HSE06 run on CaAl₂P₂ (P6₃/mmc) finished: calculated direct gap Eg^dir = 2.46 eV, calculated band gap in the presence of spin-orbit coupling = 0.85 eV
r2SCAN+rVV10 run on C₂H₈NO₃P (P2₁2₁2₁) finished: calculated direct gap Eg^dir = 6.39 eV
HSE06 run on FrFe(CO₃)₂ (R-3) finished: calculated direct gap Eg^dir = 3.59 eV, calculated band gap in the presence of spin-orbit coupling = 3.51 eV
HSE06 run on Sr₇Ru₄O₁₉ (C2/m) finished: calculated direct gap Eg^dir = 0.51 eV
HSE06 run on K₂Ag₂NpS₄ (C2/m) finished: calculated direct gap Eg^dir = 1.96 eV
HSE06 run on C₇H₁₉Cl₂CuN₃ (P-1) finished: calculated direct gap Eg^dir = 3.40 eV
r²SCAN run on BaRuPoO₆ (P312) finished: calculated direct gap Eg^dir = 1.07 eV, calculated band gap in the presence of spin-orbit coupling = 0.90 eV
HSE06 run on CsRbPdF₆ (P3m1) finished: calculated direct gap Eg^dir = 4.56 eV, calculated band gap in the presence of spin-orbit coupling = 4.49 eV
HSE06 run on HfTeSe4 (P2/m) finished: calculated direct gap Eg^dir = 1.22 eV, calculated band gap in the presence of spin-orbit coupling = 1.07 eV, calculated direct band gap with SOC = 1.07 eV
HSE06 run on Ba2Ti3Ta4O18 (P21/c) finished: calculated direct gap Eg^dir = 4.63 eV, calculated band gap in the presence of spin-orbit coupling = 4.55 eV, calculated direct band gap with SOC = 4.62 eV
HSE06 run on CsNiScBr₆ (P312) finished: calculated direct gap Eg^dir = 4.01 eV
HSE06 run on Na₂MgZrTe₄ (P2/m) finished: calculated direct gap Eg^dir = 0.67 eV, calculated band gap in the presence of spin-orbit coupling = 0.36 eV, calculated direct band gap with SOC = 0.36 eV